Computed values

Calculations on one CH4 molecule on a free-standing h-BN monolayer with a pore of four hexagons fused like pyrene (16 atoms removed), each of the 10 pore-edge atoms saturated by one H (the relaxed defect's two sides differ, and one is called the upper, in its physisorption well on the way in from above) with r2SCAN+rVV10 yield a height of its centre of mass above the sheet's mid-plane of -0.79 Å, a centre-of-mass distance from the centre of the defect measured parallel to the sheet of 0.85 Å, a QTAIM charge of the molecule of 0.00 e, a shortest H···H contact distance, guest molecule to sheet of 2.42 Å, a nearest C–H distance (C in the molecule, H in the sheet) of 2.93 Å and a longest of the molecule's C-H bond lengths of 1.092 Å.